Compound, Symmetry, Case, Theory, Remark, Surface energy γ [J m⁻²]
(100) plutonium oxyfluoride surface, #129, 9.8 Å film, DFT (r2SCAN), doubtful: it includes the strain energy of another functional's geometry, 0.62
(001) InRh₄Sn₆ surface, #121, 14.5 Å film, HISS, doubtful: it includes the strain energy of another functional's geometry, 1.14